DFT results

[r2SCAN+rVV10] clean β-Ga2O3(010) slab, N atom (in H8NSi3; bonded to 3 Si, and to Ga of the surface) of reacted trisilylamine (split into H8NSi3 (on Ga and O) and H (on Ga)), θ = 0.73 nm⁻² (remark: the surface is metastable, as it has a lower form; other products may be lower): min. N-Si bond distance = 1.78 Å, N-Si bond length (max) = 1.84 Å, d(N–Ga_surf) = 2.10 Å, perpendicular height above the outermost heavy atom of the adsorbate-free substrate = 1.7 Å
[r2SCAN+rVV10] hydroxylated wurtzite ZnO(0001), with 5.6 bridging OH per nm², N atom (bonded to 3 Si, and to Zn of the surface) of intact adsorbed trisilylamine, coverage 0.92 per nm² (remark: the slab has an unscreened polarization field; at best metastable, as a reacted form is lower; a bond of the surface opens): min. N-Si bond distance = 1.78 Å, N-Si bond length (max) = 1.80 Å, d(N–Zn_surf) = 2.14 Å, perpendicular height above the outermost heavy atom of the adsorbate-free substrate = 0.8 Å
[r2SCAN+rVV10] bare β-Si3N4(0001), surface N atom (bonded to 3 Si, and to Ti of the adsorbate; 0.1 Å below the adsorbate-free surface's top heavy atom) beside intact adsorbed Ti(NMe2)4, coverage 0.67 per nm² (remark: the surface is metastable, as it has a lower form; at best metastable, as a reacted form is lower): min. N-Si bond distance = 1.81 Å, N-Si bond length (max) = 1.82 Å, bond length between surface N and adsorbate Ti = 2.05 Å